compound & space group & theory & result & measured \\
\hline
orthorhombic AlGaSc$_{3}$ & Cmcm & r2SCAN meta-GGA & density of states at the Fermi level 0.47 per eV per atom & - \\
RbK4CuO2Se & P4/mmm & r2SCAN+rVV10 & O 2p electron count per atom (filled states) 5.3; band center ε_2p − E$_{VBM}$ of occupied O states -2.26 eV; Se 4p electron count per atom (filled states) 5.4; band center ε_4p − E$_{VBM}$ of occupied Se states -1.51 eV & - \\
tetragonal Fe$_{2}$Sr$_{2}$OSe$_{2}$F$_{2}$ & I4/mmm & HSE06 hybrid DFT & calculated minimum direct band gap 3.09 eV & - \\
monoclinic Mg$_{3}$(AsO$_{4}$)$_{2}$·8H$_{2}$O & C2/m & r2SCAN+rVV10 shifted to the HSE06 gap & static refractive index n(0) 1.59; high-frequency relative permittivity 2.53; index of refraction n for 589 nm light 1.60; long-wavelength refractive-index anisotropy 0.030; birefringence at a wavelength of 589 nm 0.030; Abbe coefficient 70 & refractive index 1.571 (hoernesite, monoclinic, at 589 nm) \\
tetragonal MnCa$_{2}$O$_{3}$ & I4/mmm & r2SCAN+U & cell volume per atom 13 Å3/atom & - \\
NbNi2Pt2 & C2/c & r2SCAN meta-GGA & average Bader volume of Nb 11.9 Å3; average Bader volume of Ni 11.1 Å3; average Bader volume of Pt 17.4 Å3 & - \\
hexagonal ZnAuTi$_{4}$N$_{2}$ & P$\bar{6}$m2 & r2SCAN meta-GGA & V$_{zz}$(Zn) -10.2 ×10²¹ V/m²; electric field gradient asymmetry η at the zinc nucleus 0.00; absolute value of eQV_zz/h at the zinc nucleus 30.0 MHz; highest Zn NQR frequency 8.99 MHz; V$_{zz}$(N) -0.17 ×10²¹ V/m²; electric field gradient asymmetry η at the nitrogen nucleus 0.00 & - \\
tetragonal HgSr$_{2}$Li$_{3}$Sb$_{4}$ & P$\bar{4}$m2 & r2SCAN+rVV10 & enthalpy of formation -0.8 eV per atom & - \\